Computed values

We ran rVV10 on ordered ZrReS0.5Te3.5 in P3m1 and found that its volume is 28.1 Å³/atom.
We ran MACE-MPA-0 (machine-learned potential) on ZrMg2SiO6 in R3 and found that its volume is 10.4 Å³/atom.
We ran MACE-MPA-0 (machine-learned potential) on AgP3O8 in C2/m and found that its lowest optical phonon at the zone centre (negative if imaginary) is -45.60 cm⁻¹.
We ran PBEsol on ordered Mg0.125Zn0.875S in I-42m and found that its volume is 19.6 Å³/atom.